Simulation summary

AlH3Cl adsorbed on the Al-terminated Ni2Al3(10-11) surface / RPBE//rev-vdW-DF2 (remark: the same calculation in rev-vdW-DF2 missed its lab check) / E_form (ref. Al(s), HCl(g), H2(g)) -2.34 eV
SiHI2(ads) on Mo3Si(110) with Si termination and a precoverage of 11.8 Si/nm², 1.35 nm² cell / rev-vdW-DF2 (remark: this method missed its lab check on clean surfaces) / energy of formation from HI(g), SiH4(g) and H2(g) -2.46 eV
Ta(CH3)2(NH)Cl2 on N-terminated ε-TaN(10-11) / optB88-vdW//rev-vdW-DF2 (remark: the same calculation in rev-vdW-DF2 missed its lab check; some starts fell apart, so it may be short-lived) / reaction energy of formation from solid tantalum and the gases CH4, HCl, NH3 and H2 -4.89 eV
SiHCl2 adsorbed on Si-terminated MnP-type RhSi(011) (axes b < a < c) precovered with 4.4 PF3 per nm², 1.58 nm² cell / rev-vdW-DF2 (remark: this method missed its lab check on clean surfaces) / energy of formation from HCl(g), SiH4(g) and H2(g) -1.75 eV
CH2CH2I on Mo(110) with 2.9 preadsorbed (CH3)3CN per nm², 1.75 nm² cell / rev-vdW-DF2 (remark: this method missed its lab check on clean surfaces; an adsorbed state may be short-lived) / energy of formation from CH4(g), HI(g) and H2(g) 0.81 eV
NH2NH on Rh(111) with 2.5 Me-amd nm⁻² preadsorbed, 1.57 nm² cell, Me-amd: N,N'-dimethylacetamidinate / optB88-vdW//rev-vdW-DF2 (remark: the same calculation in rev-vdW-DF2 missed its lab check on clean surfaces) / E_form using NH3 gas and H2 gas as references 0.71 eV
interface-adjacent H interstitial in the SiO2/GaN(1-100) heterostructure, 1.9 Å into the amorphous SiO2 from interface 2, bonded to 1 O at charge +1, bonded to 1 Si at charge -1, Fermi level at the VBM of GaN, against H2 molecules / HISS (remark: one site in one model; not checked against measurements) / E_f (q = +1) -2.87 eV
O vacancy near the interface of amorphous Al2O3 on single-layer MoS2, 6.2 Å into the amorphous Al2O3 from interface 1, at a site bonded to 3 Al, Fermi level at the VBM of monolayer MoS2, against O2 molecules / HISS (remark: one site in one model; a nearby site is lower; a lower state of another sort isn't counted; includes a wider rearrangement of the stack; not converged with the cell's size; a lower structure may be missing; not checked against measurements) / E_f (q = +2) 0.82 eV
an N vacancy near the interface of Al2O3 on Al0.25Ga0.75N(0001), 3.5 Å into the Al0.25Ga0.75N from interface 2, the N face, (000-1), of Al0.25Ga0.75N against Al2O3, at a site bonded to 4 Ga, Fermi level at the VBM of Al0.25Ga0.75N, against N2 molecules / HISS (remark: one site in one model; not checked against measurements) / E_f (q = +2) -0.86 eV / E_f (q = +1) 0.55 eV / E_f (q = 0) 4.47 eV / E_f (q = -1) 8.30 eV
Ti(CH2)(CH3)Cp2 adsorbed on Si/Ti-terminated Ti5Si3(0001) / optB88-vdW//rev-vdW-DF2 (remark: the same calculation in rev-vdW-DF2 missed its lab check; a bond is so stretched that an adsorbate may be little more than its pieces; the program warned about an electronic state; an adsorbate's ring lies on the surface, and has nearly left its metal) / E_form (ref. Ti(s), CH4(g), H2(g)) 9.13 eV
SiFCH3 adsorbate on Pt(111) / RPBE//rev-vdW-DF2 (remark: the same calculation in rev-vdW-DF2 missed its lab check) / reaction energy of formation from gaseous CH4, SiH4, HF and H2 -2.24 eV
SiCl on Ru/Si-terminated RuSi(110) (CsCl type) with 6.2 P/nm² precoverage, 0.97 nm² cell / optB88-vdW//rev-vdW-DF2 (remark: the same calculation in rev-vdW-DF2 missed its lab check on clean surfaces) / energy of formation from SiH4(g), HCl(g) and H2(g) -1.04 eV / change in adsorption energy relative to the clean surface (positive = weaker binding) 0.41 eV
atomic N on N-precovered Ir(111) (3.9 N/nm²), 1.03 nm² cell / r²SCAN+rVV10//rev-vdW-DF2 (remark: the same calculation in rev-vdW-DF2 missed its lab check on clean surfaces) / E_form using NH3 gas and H2 gas as references 1.09 eV / change in adsorption energy relative to the clean surface (positive = weaker binding) 0.57 eV
N-on-C substitutional center near the interface of SiO2 with the polar basal planes of 4H-SiC, 1.5 Å into the 4H-SiC from interface 1, the Si face, (0001), of 4H-SiC against SiO2, at a site bonded to 4 Si, Fermi level at the VBM of 4H-SiC, against N2 molecules and graphite / HISS (remark: one site in one model; not checked against measurements) / E_f (q = +1) -2.81 eV / E_f (q = 0) 0.60 eV / E_f (q = -1) 4.52 eV
water molecule added to amorphous indium–zinc oxide (In:Zn = 1:3), either intact or as two hydroxyl groups, at a site beside a void where it rests at charge 0 as two hydroxyls, with O bonded to Zn at 2.00 Å, In at 2.14 Å, Zn at 2.15 Å, and O bonded to Zn at 1.94 Å, Zn at 2.02 Å, Zn at 2.10 Å, Fermi level at the conduction band minimum, against water vapour / HSE06 (relaxed in HSE06) (remark: a learned potential made the glass; not checked against measurements, and a related check on crystals missed; without dispersion; one site in one model) / E_f (q = 0) -1.20 eV
monatomic hydrogen adsorbed on the Si-terminated (112) facet of tetragonal-phase MoSi2 after adsorption of 6.5 iodine atoms per square nanometer, 1.24 nm² cell / RPBE//rev-vdW-DF2 (remark: the same calculation in rev-vdW-DF2 missed its lab check on clean surfaces; the surface itself rearranges; the layer rearranges into a lower form than its reference) / formation energy referenced to gas-phase H2 0.13 eV / change in adsorption energy relative to the clean surface (positive = weaker binding) 0.60 eV
CH3CH(CH2)NH2 adsorbed on Al-terminated NiAl(100) / rev-vdW-DF2 (remark: this method missed its lab check) / energy of formation from CH4(g), NH3(g) and H2(g) 0.30 eV
HfCp2(NH) adsorbed on Hf/N-terminated HfN(100) / r²SCAN+rVV10//rev-vdW-DF2 (remark: the same calculation in rev-vdW-DF2 missed its lab check; an adsorbate's ring lies on the surface, and has nearly left its metal) / formation energy relative to Hf(s), CH4(g), NH3(g) and H2(g) 8.02 eV
V_O near the amorphous-Al2O3/ZnO(11-20) interface, 4.2 Å into the amorphous Al2O3 from interface 1, at a site bonded to 3 Al, Fermi level at the VBM of ZnO, against O2 molecules / r2SCAN (remark: one site in one model; a lower structure may be missing; not checked against measurements) / E_f (q = +2) -0.05 eV
interstitial H near the interface of SiO2 on relaxed Si0.25Ge0.75(001), 2.8 Å into the amorphous SiO2 from interface 2, bonded to 1 Ge at charge +1, bonded to 1 H at charge -1, Fermi level at the VBM of Si0.25Ge0.75, against H2 molecules / r2SCAN (remark: one site in one model; its depth differs with its charge; not checked against measurements) / E_f (q = +1) 0.97 eV
V_O near the a-La2O3/a-SiO2 interface, 3.1 Å into the amorphous La2O3 from interface 1, at a site bonded to 4 La, Fermi level at the VBM of amorphous La2O3, against O2 molecules / HSE06 (remark: one site in one model; not checked against measurements) / E_f (q = +1) 1.73 eV / E_f (q = 0) 5.87 eV
O_i near the interfaces of the ZrO2/SiO2/Si(001) stack, 2.3 Å into the amorphous SiO2 from interface 3, the second interface of SiO2 with ZrO2, bonded to 1 O + 1 Si at charge 0, Fermi level at the VBM of Si, against O2 molecules / HSE06 (remark: one site in one model; not checked against measurements) / E_f (q = 0) 0.56 eV
Al(CH3)2 on RuAl(100) with Al termination and an F precoverage of 13.0 per nm², 1.07 nm² cell / r²SCAN+rVV10//rev-vdW-DF2 (remark: the same calculation in rev-vdW-DF2 missed its lab check on clean surfaces; the surface itself rearranges) / E_form (ref. Al(s), CH4(g), H2(g)) -1.13 eV
CH2CN adsorbed on Al/Cu-terminated η2-CuAl(001) (axes b < c < a) / optB88-vdW//rev-vdW-DF2 (remark: the same calculation in rev-vdW-DF2 missed its lab check) / energy of formation from CH4(g), NH3(g) and H2(g) 1.89 eV
H* on Al-terminated Al3Ta(110) with C preadsorbed at a coverage of 10.0 nm⁻², 1.4 nm² cell / rev-vdW-DF2 (remark: this method missed its lab check on clean surfaces; the surface itself rearranges; the layer rearranges into a lower form than its reference; may include a further rebuilding of the surface) / formation energy referenced to gas-phase H2 -0.41 eV / change in adsorption energy relative to the clean surface (positive = weaker binding) -0.47 eV
a Si vacancy near the interface of SiO2 on Si0.75Ge0.25(110) strained to Si, 0.8 Å into the Si0.75Ge0.25 from interface 1, at a site bonded to 1 O + 3 Si, Fermi level at the VBM of Si0.75Ge0.25, against Si / HSE06 (remark: one site in one model; includes a wider rearrangement of the stack; not converged with the cell's size; not checked against measurements) / E_f (q = +2) 2.67 eV
interstitial H near the interface of Si3N4 with GaN of either polarity, 2.3 Å into the GaN from interface 1, the Ga face, (0001), of GaN against Si3N4, bonded to 1 N at charge +1, bonded to 2 Ga at charge -1, Fermi level at the VBM of GaN, against H2 molecules / HISS (remark: one site in one model; not checked against measurements) / E_f (q = +1) -1.23 eV / E_f (q = 0) 3.09 eV / E_f (q = -1) 5.38 eV
N* on O-precovered, Al/Co-terminated CoAl(110) (14.3 O/nm²), 0.91 nm² cell / optB88-vdW//rev-vdW-DF2 (remark: the same calculation in rev-vdW-DF2 missed its lab check on clean surfaces; the surface itself rearranges; the layer rearranges into a lower form than its reference; an adsorbed state may be short-lived; may include a further rebuilding of the surface; the layer is metastable) / E_form using NH3 gas and H2 gas as references 0.21 eV / change in adsorption energy relative to the clean surface (positive = weaker binding) 0.20 eV
V_O near the a-ZrO2/a-SiO2 interface, 1.3 Å into the amorphous ZrO2 from interface 2, at a site bonded to 3 Zr, Fermi level at the VBM of amorphous ZrO2, against O2 molecules / HSE06 (remark: one site in one model; not checked against measurements) / E_f (q = +1) 1.60 eV / E_f (q = 0) 5.40 eV
H interstitial close to the Si(001)/Si2N2O interface, 4.5 Å into the amorphous Si2N2O from interface 2, bonded to 1 N at charge +1, bonded to 1 N at charge -1, Fermi level at the VBM of Si, against H2 molecules / r2SCAN (remark: one site in one model; not checked against measurements) / E_f (q = 0) 2.54 eV
HCOO adsorbed on Ru(0001) precovered with 1.3 dmbd per nm², 1.59 nm² cell, dmbd: 2,3-dimethylbutadiene / r²SCAN+rVV10//rev-vdW-DF2 (remark: the same calculation in rev-vdW-DF2 missed its lab check on clean surfaces) / energy of formation from H2O(g), CH4(g) and H2(g) 0.65 eV
near-interface Si vacancy in SiO2/Si0.5Ge0.5(001) with the Si0.5Ge0.5 strained to match Si, 7.9 Å into the Si0.5Ge0.5 from interface 1, at a site bonded to 2 Ge + 2 Si, Fermi level at the VBM of Si0.5Ge0.5, against Si / r2SCAN (remark: one site in one model; not checked against measurements) / E_f (q = 0) 3.06 eV / E_f (q = -1) 3.08 eV / E_f (q = -2) 3.41 eV